When the aqueous cleavage of the Ge-H bond of GeH(GeH3)2-H (a cluster model of germanium) by water (helped by H3PO4) (3 further explicit waters, etchant at 1 mol/L, direct path with no adduct) is calculated with r2SCAN-D4/SMD//B3LYP-D4 (remark: this method missed its lab check), the free energy change at 25 °C from the separate reactants to the transition state for Ge-O bond making, Ge-H bond breaking and 3 H transfers is 143.2 kJ mol⁻¹ and the G(product complex) − G(separated reactants) at 25 °C is 20.0 kJ mol⁻¹. When the aqueous reaction Si(CH₃)₃-OSi(CH₃)₃ + H₃O⁺ (acid hydrolysis of the Si-O bond) (3 further explicit waters, etchant at 1 mol/L, direct path with no adduct) is calculated with LC-ωPBE-D3(BJ)/SMD//B3LYP-D4 (remark: this method missed its lab check; a structure keeps a stray imaginary mode; probably too high, as the hydronium must stay beside the bond), the Gibbs energy of the transition state relative to the separated reactants (Si-O forms and Si-O breaks, 25 °C) is 88.4 kJ/mol.